Computed values

compound & symmetry & system & functional & remark & result \\
\hline
MgNiO₃ & #148 & neutral Mg(Ni), pure-element reservoirs, 40-atom supercell & HSE06 & doubtful: it includes the strain energy of another functional's geometry & ΔE_f 0.41 eV \\
Nb₂Co₁₂P₇ & #174 & neutral V(P) (next to 7 Co and 2 Nb), pure-element reservoirs, 42-atom supercell & r2SCAN & doubtful: it includes the strain energy of another functional's geometry & ΔE_f 3.50 eV \\
Sc₈PdCu₂ (110) & #12 & 8.9 Å thin film & PET-MAD-S 1.6 (machine-learned potential) & - & specific surface energy 1.58 J m-2 \\
Hf₅TaRu₆ & #71 & neutral V(Hf) (site 3 of 3), supercell of 24 atoms & optB88-vdW & - & electronic density of states near the Fermi level (within about 0.4 eV) 0.293 states/eV per atom \\
TiNbMo₅ & #42 & - & PBEsol & - & K_0 231 GPa \\
Mo₃S₃I & #148 & Te(I), site fraction 1/4 & HSE06 & - & electronic density of states near the Fermi level (within about 0.4 eV) 0.390 states/eV per atom \\
La₄RhPd & #124 & neutral V(La), pure-element reservoirs, 24-atom supercell & r2SCAN & - & ΔE_f 1.18 eV \\
GaAlNAs (100) & #31 & 5.2 Å thin film & HISS & doubtful: it includes the strain energy of another functional's geometry & specific surface energy 0.93 J m-2 \\
Sc4CNSe2 & P2/m & neutral N-on-C antisite, 32-atom cell & r2SCAN & - & electronic density of states near the Fermi level (within about 0.4 eV) 0.313 states/eV per atom \\
Ba₂GaAsP & #59 & - & SCAN+rVV10 & - & electronic density of states near the Fermi level (within about 0.4 eV) 0.298 states/eV per atom \\
Be₃Se₂S & #12 & - & rev-vdW-DF2 & - & K_0 37 GPa \\
RbCrCl₃ & #2 & neutral Clᵢ, pure-element reservoirs, 30-atom supercell & r2SCAN & not the ground state & ΔE_f -1.17 eV \\
ordered Sc₀.₂₅In₀.₂₅Al₀.₅N & #166 & - & r2SCAN & - & E_f -1.13 eV/atom \\
ordered MoGe₀.₇₅Si₁.₂₅ & #99 & neutral V(Si) (site 2 of 5), supercell of 48 atoms & HSE06 & - & electronic density of states near the Fermi level (within about 0.4 eV) 0.218 states/eV per atom \\
Nb₂Ru (001) & #139 & 19.1 Å thin film & LDA & - & electronic density of states near the Fermi level (within about 0.2 eV) 1.321 states/eV per atom \\
ordered Mg₀.₅Cd₀.₅Zr₃ & #65 & - & SevenNet-0 (machine-learned potential) & - & Hill-averaged shear modulus G_H 8.98 GPa; Hill-averaged Young's modulus 26.10 GPa; maximum zone-centre vibrational frequency of the computational cell 227.3 cm^-1; ΔH_mix relative to MgZr₃ (I4/mmm) and CdZr₃ (I4/mmm) 6.838 meV atom⁻¹; Poisson's ratio (Voigt–Reuss–Hill average) 0.453; longitudinal wave speed c_L in a polycrystal 4.080 km/s \\